Simulation summary

[HSE06 hybrid DFT] interstitial O near the interface of SiO2 on the polar faces of 4H-SiC, 4.9 Å into the 4H-SiC from interface 2, the C face, (000-1), of 4H-SiC against SiO2, bonded to 1 C + 2 Si at charge +2, bonded to 3 Si at charge -2 (remark: one site in one model): net spin magnetic moment in charge state +1 = 1 Bohr magnetons, distance from the O atom to its nearest bonded neighbor, C, in the +1 charge state = 1.378 Å, q_IAO(O), charge state +1 = -0.55 e, largest Hirshfeld-projected spin on any one atom, an C atom, charge state +1 = 0.53 Bohr magnetons